Relaxed structures from a DFT study of Zn on Si's site near the interface of amorphous SiO2 on amorphous InGaZnO4

They can include metastable forms and reference structures, such as a clean host or a free molecule. Learned potentials proposed many of the starting structures, and made any amorphous part.

A periodic cell (Ga20In20O150Si34Zn21, charge +1, net moment 1 μB), relaxed in r2SCAN:
245
Lattice="11 0 0 0 11 0 0 0 26.3236" pbc="T T T"
O 6.879 4.558 0.072
Si 9.286 10.106 0.109
O 7.594 9.994 0.213
O 4.667 10.309 0.192
O 9.739 0.585 0.398
O 6.684 1.915 0.398
Zn 0.471 5.823 0.535
O 1.554 7.504 0.535
Zn 8.814 2.175 0.586
O 4.614 3.798 0.573
Ga 6.242 0.184 0.729
O 2.135 2.534 0.736
O 2.002 10.434 0.84
In 5.405 5.828 0.959
O 9.58 6.065 1.019
O 6.68 7.474 1.162
O 10 9.1 1.196
In 8.669 7.603 1.94
Ga 0.908 8.811 1.876
Zn 3.004 3.922 1.963
O 9.06 3.304 2.132
In 1.882 1.062 2.211
O 1.089 4.802 2.168
O 6.05 10.864 2.511
Zn 4.595 9.456 2.631
O 4.291 5.47 2.703
Ga 10.697 3.697 2.819
O 2.698 8.525 2.824
O 10.944 7.591 3.124
O 5.987 2.935 3.165
O 0.709 10.311 3.205
O 3.5 -0.001 3.334
O 0.454 2.108 3.327
O 3.14 2.598 3.448
Zn 7.857 2.626 3.44
Zn 3.658 7.066 3.741
O 8.155 8.618 3.677
Ga 5.552 4.596 3.809
Zn 0.831 6.012 3.822
Zn 7.45 10.382 3.815
O 7.005 5.728 3.908
In 5.046 1.275 3.995
Ga 2.257 9.887 4.144
O 8.562 0.952 4.175
O 5.12 8.314 4.228
O 10.373 4.662 4.437
In 10.646 0.69 4.642
Zn 6.831 7.502 4.847
In 9.947 8.299 4.837
O 2.396 6.232 4.946
Ga 2.549 2.275 5.173
O 6.239 10.975 5.286
O 1.723 0.637 5.446
In 8.428 5.06 5.359
O 7.344 3.276 5.521
O 4.762 4.669 5.484
O 2.599 9.097 5.723
O 10.138 10.053 5.845
O 4.25 1.934 5.9
O 8.578 7.054 5.884
Zn 5.064 9.404 5.902
O 10.145 2.018 6.239
Zn 10.902 3.819 6.211
O 0.163 7.162 6.179
In 7.975 1.31 6.265
O 1.877 3.627 6.287
Ga 3.129 5.055 6.286
Ga 1.886 7.614 6.529
Ga 5.697 3.616 6.722
O 6.215 8.053 6.926
O 9.502 4.861 7.269
In 2.093 10.619 7.299
O 6.241 1.963 7.497
O 2.925 6.425 7.475
O 4.268 10.226 7.492
Ga 4.651 1.04 7.597
Ga 9.97 6.731 7.556
O 6.642 4.987 7.67
Zn 10.026 10.017 7.801
O 7.968 10.788 7.838
Ga 7.487 8.952 7.902
O 4.056 4.005 7.97
Zn 10.553 1.883 8.206
O 1.594 8.756 8.21
O 2.942 1.376 8.349
Zn 5.637 6.652 8.31
O 9.194 8.293 8.268
O 0.404 0.179 8.449
O 8.66 2.282 8.412
Ga 2.487 3.144 8.593
Ga 8.012 4.03 8.556
O 0.666 3.396 8.925
O 0.248 6.311 8.936
Ga 7.197 1.23 9.19
In 2.206 7.087 9.419
O 5.375 0.603 9.504
O 4.328 7.599 9.462
O 6.798 8.919 9.62
In 4.777 9.567 9.611
O 6.71 3.149 9.82
Zn 5.002 4.138 9.798
Ga 10.736 4.789 9.805
O 8.878 4.966 9.895
Zn 1.029 9.827 10.019
O 3.221 3.172 10.409
O 6.001 5.852 10.416
O 10.223 10.239 10.641
O 3.011 10.303 10.659
In 3.729 1.229 10.822
O 3.133 5.774 10.768
O 7.967 0.63 10.864
In 8.374 9.284 10.923
Ga 7.734 5.807 11.13
O 1.504 8.233 11.153
Ga 4.608 6.734 11.344
O 9.605 2.673 11.436
Ga 9.897 0.856 11.45
O 8.711 7.274 11.51
O 0.363 5.02 11.555
O 0.989 1.368 11.728
In 7.512 2.655 11.72
Zn 2.25 4.34 11.661
O 5.452 2.033 11.99
O 4.752 8.457 12.101
In 0.37 7.072 12.43
O 7.439 4.629 12.516
O 1.029 2.335 12.633
Zn 10.307 3.847 12.769
In 2.784 9.254 12.764
O 7.529 9.389 12.862
O 3.481 0.841 13.022
O 4.57 5.723 13.152
O 10.291 8.745 13.211
O 9.773 0.349 13.293
Si 5.038 1.304 13.395
O 2.249 7.039 13.518
Zn 8.602 7.752 13.5
Zn 7.785 0.191 13.614
O 2.386 4.357 13.628
Ga 5.815 8.968 13.615
O 10.02 6.257 13.745
O 1.284 10.346 13.684
O 7.431 2.176 13.836
O 5.828 10.961 13.755
In 5.958 4.187 13.935
Si 10.719 10.117 13.945
Si 3.148 5.785 14.018
In 2.554 2.336 14.295
O 4.733 2.532 14.448
O 6.872 7.519 14.471
O 9.746 3.945 14.591
O 4.133 9.075 14.603
Zn 8.777 2.394 15.138
Si 9.9 5.469 15.141
O 10.203 10.036 15.494
O 6.361 5.106 15.644
O 3.478 5.751 15.6
Si 7.087 6.517 15.774
O 8.681 6.191 15.922
O 1.939 2.005 16.125
O 0.201 5.525 16.082
Si 4.068 9.624 16.152
O 9.805 1.529 16.344
O 5.38 10.532 16.361
O 2.758 10.51 16.468
O 7.883 10.762 16.531
Si 9.512 10.993 16.625
O 4.369 3.695 17.001
Si 3.617 5.117 17.095
O 6.607 7.319 17.082
Si 2.438 0.935 17.216
O 4.188 8.415 17.206
Si 6.511 0.169 17.298
O 6.282 1.786 17.339
Si 0.597 5.411 17.639
O 2.134 4.911 17.712
Si 4.943 2.514 17.938
O 3.788 1.388 18.011
Si 5.259 7.462 17.958
O 4.492 6.048 18.089
O 10.005 10.578 18.113
O 1.317 0.784 18.349
O 0.488 6.901 18.277
O 10.603 4.409 18.437
O 6.431 10.591 18.809
Si 10.886 0.574 19.045
O 10.056 1.948 19.264
O 5.332 3.107 19.392
O 5.772 8.083 19.37
O 2.514 8.037 19.591
Si 10.346 3.457 19.727
Si 1.069 7.305 19.721
Si 5.816 9.617 19.942
O 4.257 9.918 20.288
O 3.117 4.009 20.462
O 0.088 8.309 20.523
O 0.147 10.934 20.496
O 9.118 4.023 20.647
O 1.261 5.95 20.567
O 0.662 3.416 20.662
Si 4.699 3.844 20.674
Si 3.257 8.775 20.837
O 5.287 5.342 20.88
Si 1.737 4.515 21.102
O 6.621 9.799 21.32
Si 0.534 9.639 21.352
O 3.996 7.62 21.717
O 2.115 9.522 21.699
O 4.963 2.98 22.012
Si 4.98 6.391 22.073
Si 8.812 3.938 22.234
O 7.54 2.995 22.52
O 6.414 6.986 22.471
O 1.872 4.683 22.703
O 8.842 8.025 22.849
O 10.799 9.746 22.768
Si 6.705 10.376 22.844
O 8.5 5.397 22.916
O 6.04 0.842 22.982
Si 6.102 2.444 23.017
O 10.148 3.429 22.991
O 8.297 10.59 23.124
Si 7.82 6.843 23.206
O 4.329 5.538 23.317
Si 9.385 9.445 23.433
Si 2.886 5.041 23.896
O 6.036 9.39 23.917
O 5.774 2.977 24.52
Si 10.539 3.448 24.564
O 0.7 2.357 24.837
O 2.947 3.679 24.791
O 2.353 6.33 24.751
O 7.572 6.863 24.826
O 9.626 9.382 25.024
O 2.813 9.089 25.106
O 2.945 0.912 25.169
O 10.876 4.939 25.166
O 9.097 3.189 25.309
Si 2.209 2.37 25.441
In 8.698 5.269 25.692
Si 2.753 7.571 25.721
In 6.224 8.42 25.658
Si 3.094 10.47 25.944
Si 5.924 3.25 26.105
O 4.311 7.29 26.201

A periodic cell (Ga20In20O150Si34Zn21, charge +1, net moment 1 μB), relaxed in r2SCAN:
245
Lattice="11 0 0 0 11 0 0 0 26.3236" pbc="T T T"
O 6.869 4.56 0.063
Si 9.279 10.105 0.133
O 7.587 9.993 0.219
O 4.67 10.3 0.17
O 6.675 1.915 0.396
O 9.732 0.577 0.457
O 1.54 7.496 0.532
Zn 8.81 2.173 0.599
O 4.606 3.797 0.573
Zn 0.462 5.808 0.561
Ga 6.232 0.183 0.726
O 2.134 2.53 0.735
O 2.007 10.43 0.834
In 5.388 5.823 0.96
O 9.567 6.047 1.024
O 6.657 7.473 1.169
O 9.978 9.078 1.209
In 8.641 7.58 1.934
Ga 0.896 8.783 1.884
Zn 2.998 3.907 1.974
O 9.053 3.315 2.138
In 1.867 1.046 2.201
O 1.08 4.789 2.194
O 6.027 10.852 2.504
Zn 4.572 9.439 2.639
O 4.291 5.458 2.715
Ga 10.685 3.691 2.847
O 2.674 8.505 2.831
O 10.935 7.547 3.112
O 5.973 2.931 3.169
O 0.682 10.285 3.193
O 0.444 2.094 3.33
O 3.478 10.973 3.339
O 3.127 2.561 3.43
Zn 7.838 2.618 3.417
O 8.125 8.576 3.686
Ga 5.549 4.588 3.828
Zn 3.639 7.052 3.753
Zn 7.432 10.352 3.8
Zn 0.824 5.986 3.86
In 5.026 1.26 3.985
O 7.007 5.717 3.955
O 8.533 0.943 4.134
O 5.1 8.303 4.23
Ga 2.227 9.875 4.154
O 10.354 4.636 4.479
In 10.609 0.679 4.623
In 9.939 8.273 4.799
Zn 6.807 7.484 4.876
O 2.395 6.21 4.965
Ga 2.514 2.225 5.152
O 6.23 10.956 5.271
O 1.672 0.586 5.43
In 8.416 5.033 5.406
O 4.755 4.644 5.494
O 7.314 3.26 5.55
O 2.572 9.065 5.725
O 10.053 10.036 5.79
O 4.206 1.871 5.876
O 8.606 7.037 5.938
Zn 5.029 9.386 5.902
In 7.922 1.28 6.224
O 1.847 3.598 6.217
O 0.16 7.197 6.164
O 10.086 1.967 6.261
Zn 10.881 3.759 6.263
Ga 3.113 5.001 6.293
Ga 1.891 7.575 6.556
Ga 5.677 3.622 6.762
O 6.219 8.017 6.891
O 9.488 4.847 7.33
In 2.049 10.559 7.297
O 6.175 1.931 7.49
O 2.892 6.358 7.494
Ga 9.941 6.764 7.515
O 4.257 10.176 7.5
Ga 4.572 0.998 7.584
O 6.65 4.981 7.697
Zn 9.937 10.031 7.714
O 7.928 10.776 7.781
O 4.035 3.948 7.944
Ga 7.441 8.965 7.867
Zn 10.491 1.8 8.249
O 1.639 8.7 8.243
O 2.847 1.31 8.264
O 9.158 8.309 8.348
Zn 5.733 6.665 8.388
O 0.331 0.083 8.457
O 8.609 2.262 8.46
Ga 2.489 3.065 8.596
Ga 8.005 4.031 8.607
O 0.654 3.353 8.803
O 0.243 6.341 8.852
Ga 7.037 1.297 9.128
In 2.255 6.981 9.45
O 5.254 0.605 9.518
O 4.352 7.586 9.463
Ga 10.787 4.785 9.645
O 6.792 8.893 9.597
In 4.747 9.563 9.699
O 6.667 3.174 9.855
Zn 4.932 4.188 9.86
O 8.949 4.806 10.01
Zn 0.995 9.685 9.974
O 3.252 3.056 10.366
O 6.187 5.955 10.443
O 3.392 5.598 10.645
O 7.821 0.533 10.716
O 2.892 10.229 10.694
In 8.48 9.134 10.775
O 10.274 10.203 10.814
In 3.571 1.149 10.977
O 1.405 8.058 11.137
O 0.544 4.989 11.329
Ga 7.834 5.698 11.259
Ga 4.725 6.76 11.346
O 9.674 2.334 11.641
In 7.588 2.576 11.709
Zn 2.38 4.268 11.659
O 8.89 7.148 11.659
O 1.252 1.352 11.774
Ga 10.49 0.7 11.858
O 5.598 1.832 11.979
O 4.732 8.621 11.96
In 0.279 6.833 12.453
Zn 10.587 3.727 12.555
O 7.513 4.484 12.594
O 7.543 9.399 12.631
O 1.273 2.517 12.68
In 2.702 9.049 12.747
O 4.662 6.13 13.116
O 3.577 0.883 13.156
Si 5.155 1.272 13.431
O 9.902 0.022 13.517
O 2.187 7.014 13.5
Zn 8.476 7.864 13.526
Ga 5.721 9.092 13.501
Zn 7.914 0.067 13.579
O 2.694 4.424 13.588
O 10.34 8.335 13.584
O 10.311 5.291 13.666
O 1.304 10.058 13.84
O 5.965 10.944 13.834
O 7.804 2.008 13.862
Si 3.308 5.911 13.973
Si 10.789 9.771 14.215
In 2.751 2.48 14.344
O 5.037 2.512 14.488
In 6.745 3.808 14.478
O 6.711 7.834 14.451
O 4.093 9.158 14.564
Zn 9.214 2.19 15.174
Si 9.69 5.326 15.179
O 8.652 6.599 15.333
O 8.786 4.016 15.411
O 6.254 5.384 15.571
O 3.515 5.899 15.58
Si 7.014 6.767 15.646
O 10.206 9.706 15.736
O 2.031 2.104 16.133
Si 4.097 9.691 16.116
O 10.949 5.481 16.16
O 10.212 1.258 16.322
O 5.433 10.575 16.356
O 2.805 10.585 16.482
O 7.973 10.877 16.624
Si 9.618 10.841 16.752
O 4.393 3.778 16.97
Si 3.646 5.219 17.042
O 6.696 7.444 17.069
Si 2.47 1.007 17.219
O 4.234 8.47 17.161
Si 6.539 0.24 17.307
O 6.293 1.863 17.305
O 2.133 5.007 17.609
Si 0.569 5.433 17.647
Si 4.955 2.592 17.92
Si 5.311 7.535 17.924
O 3.81 1.465 18.032
O 4.544 6.117 18.056
O 1.338 0.825 18.341
O 0.469 6.926 18.285
O 10.039 10.526 18.281
O 10.661 4.405 18.503
O 6.416 10.683 18.825
Si 10.95 0.59 19.108
O 10.084 1.949 19.304
O 5.808 8.146 19.344
O 5.363 3.177 19.371
O 2.525 8.041 19.601
Si 1.067 7.33 19.726
Si 10.382 3.455 19.78
Si 5.822 9.67 19.939
O 4.259 9.929 20.299
O 3.141 4.077 20.436
O 0.107 8.357 20.527
O 1.238 5.965 20.567
O 0.284 10.996 20.562
O 0.699 3.41 20.712
Si 4.719 3.877 20.666
O 9.143 4.032 20.677
Si 3.28 8.768 20.848
O 5.337 5.356 20.902
Si 1.757 4.544 21.104
O 6.633 9.829 21.317
Si 0.583 9.658 21.39
O 4.032 7.614 21.713
O 2.152 9.482 21.753
O 4.961 2.983 21.991
Si 5.015 6.397 22.094
Si 8.82 3.95 22.259
O 7.532 3.024 22.529
O 6.444 7.003 22.492
O 1.907 4.712 22.699
O 10.82 9.766 22.79
Si 6.718 10.391 22.846
O 8.871 8.039 22.87
O 6.05 0.857 22.982
Si 6.095 2.457 23.012
O 10.15 3.424 23.01
O 8.522 5.408 22.955
O 8.311 10.604 23.125
Si 7.846 6.862 23.233
O 4.36 5.545 23.339
Si 9.403 9.466 23.448
Si 2.91 5.046 23.904
O 6.052 9.401 23.917
O 5.758 2.982 24.516
Si 10.543 3.437 24.581
O 0.703 2.344 24.841
O 2.95 3.675 24.786
O 2.361 6.326 24.755
O 7.589 6.885 24.85
O 9.638 9.414 25.039
O 2.805 9.084 25.102
O 2.951 0.911 25.164
O 10.882 4.925 25.186
O 9.098 3.175 25.32
Si 2.214 2.366 25.44
In 8.697 5.259 25.69
Si 2.744 7.57 25.725
In 6.209 8.428 25.662
Si 3.094 10.467 25.936
Si 5.915 3.251 26.101
O 4.301 7.295 26.211

A periodic cell (Ga20In20O150Si34Zn21, net moment 2 μB), relaxed in r2SCAN:
245
Lattice="11 0 0 0 11 0 0 0 26.3236" pbc="T T T"
O 6.886 4.541 0
Si 9.312 10.075 0.109
O 4.728 10.279 0.102
O 7.619 9.968 0.18
O 9.761 0.549 0.427
O 6.717 1.891 0.385
O 1.558 7.469 0.507
Zn 8.836 2.143 0.612
O 4.643 3.761 0.564
Zn 0.471 5.78 0.576
Ga 6.274 0.159 0.711
O 2.166 2.505 0.719
O 2.062 10.417 0.797
In 5.42 5.797 0.934
O 9.568 6.017 1
O 6.674 7.457 1.156
O 10.005 9.043 1.181
In 8.664 7.561 1.922
Ga 0.929 8.735 1.881
Zn 3.008 3.886 1.966
In 1.889 1.013 2.179
O 9.049 3.251 2.169
O 1.082 4.746 2.192
O 6.067 10.815 2.478
Zn 4.621 9.4 2.645
O 4.307 5.423 2.675
Ga 10.695 3.636 2.846
O 2.71 8.472 2.805
O 6.01 2.882 3.14
O 10.964 7.489 3.079
O 0.729 10.255 3.141
O 0.45 2.034 3.306
O 3.515 10.947 3.28
O 3.145 2.542 3.418
Zn 7.866 2.526 3.475
Zn 3.675 7.019 3.727
O 8.186 8.575 3.675
Ga 5.569 4.543 3.78
Zn 7.416 10.313 3.834
O 7.024 5.675 3.899
Zn 0.817 5.926 3.903
In 5.032 1.238 3.966
Ga 2.264 9.865 4.125
O 8.576 0.849 4.208
O 5.147 8.254 4.202
O 10.363 4.559 4.475
In 10.662 0.626 4.643
Zn 6.847 7.455 4.846
In 9.996 8.217 4.788
O 2.434 6.176 4.94
Ga 2.555 2.234 5.154
O 6.173 10.924 5.243
O 1.766 0.572 5.378
O 4.769 4.612 5.436
In 8.417 4.984 5.353
O 7.321 3.189 5.533
O 2.691 9.041 5.67
O 10.547 9.884 5.794
O 4.266 1.925 5.878
O 8.628 6.996 5.855
Zn 5.02 9.369 5.908
O 0.238 7.032 6.093
O 1.844 3.61 6.182
In 7.953 1.251 6.303
O 10.144 1.869 6.303
Zn 10.872 3.676 6.301
Ga 3.149 4.976 6.279
Ga 1.963 7.55 6.481
Ga 5.63 3.516 6.698
O 6.209 7.984 6.858
O 9.461 4.804 7.262
In 1.998 10.507 7.25
O 3.21 6.459 7.397
O 6.149 1.845 7.516
Ga 10.018 6.664 7.475
O 4.249 10.145 7.546
O 8.12 10.547 7.519
Ga 4.522 0.962 7.615
O 6.532 4.935 7.639
Zn 10.015 9.869 7.667
O 3.97 3.93 7.9
Ga 7.493 8.825 7.883
Zn 5.301 6.639 8.026
O 2.768 1.294 8.145
O 1.611 8.62 8.11
Zn 10.398 1.692 8.341
O 9.213 8.15 8.284
O 8.514 2.272 8.373
O 0.322 10.997 8.51
Ga 2.434 3.025 8.564
Ga 7.942 4.073 8.55
O 0.394 6.176 8.737
O 0.589 3.275 8.77
Ga 6.913 1.447 9.235
In 2.263 7.053 9.395
O 4.373 7.635 9.49
O 5.14 0.685 9.584
Ga 10.764 4.721 9.627
O 6.866 9.056 9.608
Zn 4.887 4.252 9.848
In 4.787 9.609 9.771
O 6.625 3.247 9.873
O 8.92 4.947 9.859
Zn 0.991 9.848 10.108
O 3.185 3.073 10.317
O 3.333 5.629 10.563
O 6.153 5.887 10.565
O 7.776 0.662 10.688
O 2.891 10.294 10.797
In 8.462 9.501 10.862
O 10.344 10.367 11.006
In 3.547 1.232 11.134
O 1.383 8.099 11.086
Ga 7.869 5.795 11.197
O 9.61 2.388 11.373
O 0.371 4.942 11.362
Ga 4.709 6.747 11.352
Zn 2.252 4.32 11.525
O 8.885 7.282 11.611
In 7.484 2.541 11.755
Ga 10.577 0.925 12.032
O 1.31 1.599 11.982
O 4.735 8.613 11.976
O 5.448 2.031 12.089
In 0.187 6.919 12.377
O 7.922 4.481 12.54
Zn 10.028 3.982 12.563
O 7.537 9.524 12.724
In 2.683 8.977 12.774
O 4.551 6.001 13.06
O 3.515 1.054 13.332
O 2.547 4.262 13.432
O 2.12 6.923 13.429
Zn 8.46 7.923 13.485
Ga 5.72 9.191 13.496
O 9.88 0.079 13.594
Si 5.084 1.457 13.587
O 10.322 8.398 13.624
O 10.935 2.665 13.662
O 10.198 5.586 13.697
O 5.892 0.06 13.81
Zn 7.874 0.152 13.772
O 7.969 2.078 13.835
O 1.299 10.111 13.802
Si 3.186 5.734 13.88
In 1.97 2.279 14.049
Si 10.784 9.831 14.225
O 6.684 7.837 14.378
O 4.066 9.172 14.538
In 6.916 3.803 14.586
O 5.272 2.589 14.683
Zn 9.602 2.339 15.003
Si 9.687 5.496 15.233
O 8.887 4.106 15.441
O 6.272 5.431 15.528
O 3.396 5.719 15.49
O 8.627 6.723 15.499
Si 6.975 6.838 15.635
O 10.3 9.806 15.785
O 2.02 2.15 16.042
Si 4.024 9.714 16.086
O 10.983 5.58 16.173
O 5.388 10.545 16.348
O 2.739 10.626 16.409
O 10.026 1.359 16.459
O 7.929 10.782 16.569
Si 9.567 10.871 16.775
O 4.434 3.769 17.012
Si 3.599 5.144 16.984
O 6.552 7.551 17.013
Si 2.422 1.058 17.135
O 4.08 8.503 17.151
Si 6.516 0.186 17.286
O 6.293 1.8 17.347
O 2.111 4.931 17.624
Si 0.578 5.439 17.657
Si 4.947 2.548 17.915
Si 5.177 7.562 17.877
O 3.759 1.462 17.988
O 4.45 6.13 17.962
O 1.278 0.866 18.254
O 0.53 6.929 18.308
O 9.966 10.554 18.315
O 10.625 4.439 18.508
O 6.419 10.611 18.8
Si 10.932 0.615 19.086
O 10.067 1.966 19.342
O 5.687 8.116 19.322
O 5.356 3.099 19.389
O 2.57 8.056 19.636
Si 1.117 7.336 19.745
Si 10.361 3.48 19.781
Si 5.816 9.629 19.928
O 3.131 4.016 20.428
O 4.284 9.955 20.368
O 0.348 0.004 20.518
O 0.141 8.362 20.528
O 1.294 5.979 20.597
O 0.678 3.437 20.71
Si 4.711 3.838 20.655
O 9.132 4.057 20.697
O 5.297 5.337 20.867
Si 3.309 8.778 20.892
Si 1.771 4.533 21.102
O 6.678 9.757 21.282
Si 0.608 9.676 21.372
O 4.058 7.618 21.755
O 2.165 9.486 21.784
O 4.967 2.977 22
Si 5.03 6.373 22.078
Si 8.829 3.929 22.279
O 6.485 6.943 22.441
O 7.542 3 22.537
O 1.934 4.676 22.698
O 10.813 9.797 22.751
Si 6.725 10.344 22.806
O 6.055 0.814 22.909
O 8.9 8.012 22.852
Si 6.102 2.414 22.995
O 10.162 3.39 23.014
O 8.546 5.377 23.014
O 8.308 10.574 23.119
Si 7.864 6.847 23.229
O 4.393 5.521 23.332
Si 9.417 9.449 23.427
Si 2.94 5.026 23.895
O 6.056 9.351 23.87
O 5.765 2.902 24.509
Si 10.575 3.412 24.583
O 2.385 6.315 24.726
O 0.743 2.323 24.822
O 2.985 3.663 24.785
O 7.593 6.892 24.84
O 9.677 9.389 25.012
O 2.996 0.897 25.131
O 2.839 9.062 25.075
O 10.915 4.904 25.176
O 9.139 3.15 25.335
Si 2.253 2.346 25.426
In 8.719 5.244 25.649
Si 2.766 7.551 25.705
In 6.208 8.427 25.652
Si 3.139 10.45 25.902
Si 5.943 3.215 26.084
O 4.32 7.269 26.193

A periodic cell (Ga20In20O150Si34Zn21, net moment 2 μB), relaxed in r2SCAN:
245
Lattice="11 0 0 0 11 0 0 0 26.3236" pbc="T T T"
O 6.896 4.544 0.003
Si 9.317 10.074 0.115
O 4.742 10.283 0.083
O 7.625 9.971 0.183
O 9.772 0.549 0.424
O 6.73 1.893 0.383
O 1.556 7.471 0.499
Zn 8.848 2.145 0.608
O 4.652 3.758 0.56
Zn 0.47 5.778 0.588
Ga 6.281 0.164 0.711
O 2.174 2.511 0.717
O 2.077 10.428 0.789
In 5.42 5.801 0.922
O 9.565 6.019 0.995
O 6.668 7.464 1.148
O 10.007 9.043 1.189
In 8.657 7.56 1.915
Ga 0.93 8.722 1.886
Zn 3.012 3.888 1.969
In 1.897 1.01 2.174
O 9.065 3.233 2.177
O 1.083 4.739 2.198
O 6.07 10.812 2.475
Zn 4.628 9.393 2.636
O 4.316 5.414 2.667
O 2.716 8.466 2.791
Ga 10.708 3.619 2.858
O 6.021 2.869 3.139
O 10.97 7.476 3.075
O 0.736 10.245 3.142
O 0.472 2.023 3.329
O 3.52 10.944 3.273
O 3.154 2.538 3.417
Zn 7.877 2.512 3.481
Zn 3.68 7.013 3.713
O 8.19 8.568 3.671
Ga 5.577 4.532 3.77
Zn 7.415 10.304 3.835
O 7.033 5.662 3.894
Zn 0.808 5.915 3.925
In 5.037 1.23 3.966
Ga 2.275 9.857 4.12
O 8.586 0.833 4.213
O 5.159 8.24 4.179
O 10.373 4.532 4.49
In 10.671 0.607 4.656
Zn 6.853 7.444 4.838
In 10.001 8.21 4.781
O 2.452 6.152 4.925
Ga 2.548 2.218 5.144
O 6.17 10.911 5.242
In 8.427 4.971 5.348
O 1.773 0.551 5.394
O 4.78 4.586 5.43
O 7.338 3.173 5.534
O 2.733 9.022 5.647
O 8.635 6.983 5.844
O 10.549 9.864 5.805
O 4.255 1.903 5.875
Zn 5.007 9.354 5.891
O 0.251 6.994 6.056
O 1.856 3.59 6.195
In 7.973 1.234 6.307
O 10.156 1.841 6.323
Zn 10.877 3.65 6.332
Ga 3.162 4.956 6.271
Ga 1.982 7.526 6.448
Ga 5.652 3.514 6.698
O 6.21 7.981 6.841
O 9.461 4.793 7.266
In 2.002 10.488 7.268
O 3.227 6.438 7.384
O 6.155 1.835 7.503
Ga 10.032 6.653 7.454
O 4.251 10.139 7.543
O 8.13 10.534 7.529
Ga 4.523 0.958 7.587
O 6.542 4.933 7.633
Zn 10.036 9.832 7.693
O 3.987 3.909 7.905
Ga 7.503 8.808 7.867
Zn 5.267 6.641 7.985
O 1.601 8.584 8.027
O 2.786 1.28 8.195
O 9.211 8.121 8.273
Zn 10.405 1.665 8.383
O 8.52 2.26 8.38
Ga 7.953 4.074 8.548
O 0.327 10.97 8.531
Ga 2.426 3.027 8.553
O 0.577 3.28 8.739
O 0.395 6.18 8.73
Ga 6.923 1.453 9.22
In 2.231 7.124 9.401
O 4.37 7.636 9.464
O 5.162 0.669 9.575
Ga 10.764 4.725 9.613
O 6.87 9.021 9.598
In 4.814 9.594 9.738
Zn 4.888 4.259 9.833
O 6.627 3.244 9.862
O 8.919 4.944 9.868
O 3.149 3.12 10.323
Zn 0.981 10.083 10.278
O 3.296 5.689 10.565
O 6.129 5.855 10.585
O 7.726 0.641 10.708
O 2.95 10.242 10.807
In 8.428 9.407 10.898
In 3.535 1.236 11.035
O 10.232 10.339 11.046
O 1.331 8.154 11.097
O 1.252 1.099 11.23
Ga 7.848 5.75 11.22
O 9.574 2.348 11.34
O 0.381 4.93 11.345
Ga 4.693 6.747 11.348
Zn 2.275 4.387 11.543
O 8.846 7.25 11.646
In 7.456 2.546 11.761
O 5.392 2.079 12.047
O 4.712 8.588 11.973
Ga 10.552 0.93 12.091
In 0.162 6.909 12.369
Zn 10.078 3.907 12.541
O 7.916 4.455 12.566
In 2.657 8.969 12.773
O 7.486 9.492 12.763
O 4.526 6.014 13.068
O 3.376 1.203 13.249
Si 4.985 1.49 13.524
O 0.091 2.42 13.453
O 2.505 4.317 13.464
O 2.098 6.952 13.453
Zn 8.431 7.896 13.528
Ga 5.679 9.164 13.493
O 9.803 0.029 13.611
O 10.301 8.36 13.641
O 5.756 0.067 13.696
O 10.266 5.496 13.687
O 1.246 10.131 13.743
Zn 7.782 0.127 13.794
O 7.948 2.033 13.824
Si 3.175 5.781 13.907
In 2.013 2.422 14.242
Si 10.749 9.808 14.223
O 6.624 7.793 14.389
O 4.035 9.18 14.546
O 5.211 2.575 14.662
In 6.931 3.715 14.65
Zn 9.685 2.262 14.87
Si 9.695 5.433 15.204
O 8.931 4.028 15.414
O 8.604 6.653 15.414
O 6.261 5.362 15.541
O 3.397 5.74 15.513
Si 6.953 6.777 15.619
O 10.307 9.771 15.794
Si 4.05 9.744 16.086
O 2.048 2.224 16.206
O 10.965 5.587 16.174
O 5.429 10.572 16.296
O 10.136 1.35 16.389
O 2.777 10.675 16.419
O 7.959 10.842 16.52
Si 9.609 10.903 16.741
O 4.417 3.776 17.046
Si 3.595 5.161 17.01
O 6.581 7.494 17.011
Si 2.455 1.063 17.226
O 4.137 8.542 17.159
Si 6.547 0.216 17.251
O 6.305 1.832 17.324
O 2.102 4.959 17.634
Si 0.566 5.465 17.657
Si 4.97 2.564 17.939
Si 5.21 7.568 17.878
O 4.447 6.154 17.977
O 3.807 1.452 18.06
O 1.32 0.819 18.34
O 0.529 6.958 18.303
O 9.962 10.582 18.295
O 10.616 4.471 18.515
O 6.446 10.623 18.76
Si 10.921 0.617 19.102
O 10.079 1.987 19.322
O 5.736 8.129 19.314
O 5.409 3.123 19.399
O 2.585 8.083 19.616
Si 1.139 7.35 19.736
Si 10.367 3.497 19.777
Si 5.85 9.651 19.904
O 4.315 9.973 20.333
O 3.15 3.994 20.413
O 0.166 8.36 20.542
O 0.266 0.006 20.554
O 1.341 5.985 20.569
O 0.689 3.451 20.698
Si 4.732 3.849 20.658
O 9.141 4.067 20.7
O 5.288 5.359 20.863
Si 3.328 8.811 20.868
Si 1.795 4.534 21.083
O 6.707 9.79 21.259
Si 0.614 9.682 21.382
O 4.069 7.65 21.741
O 2.188 9.541 21.747
O 4.987 2.991 22.004
Si 5.033 6.399 22.072
Si 8.844 3.938 22.282
O 6.495 6.955 22.427
O 7.561 3.004 22.539
O 1.956 4.682 22.679
O 10.856 9.761 22.787
Si 6.759 10.356 22.792
O 6.082 0.822 22.909
O 8.91 8.013 22.85
Si 6.121 2.422 22.998
O 10.18 3.404 23.014
O 8.55 5.383 23.02
O 8.346 10.579 23.1
Si 7.866 6.855 23.227
O 4.399 5.549 23.329
Si 9.437 9.443 23.432
Si 2.947 5.041 23.886
O 6.094 9.355 23.851
O 5.779 2.909 24.508
Si 10.587 3.418 24.584
O 2.382 6.33 24.709
O 0.756 2.33 24.82
O 2.991 3.681 24.781
O 7.588 6.897 24.835
O 9.673 9.38 25.019
O 3.011 0.911 25.125
O 2.843 9.072 25.067
O 10.925 4.909 25.179
O 9.15 3.153 25.332
Si 2.266 2.358 25.423
In 8.724 5.25 25.638
In 6.208 8.438 25.643
Si 2.763 7.559 25.696
Si 3.149 10.46 25.892
Si 5.956 3.217 26.085
O 4.318 7.273 26.183
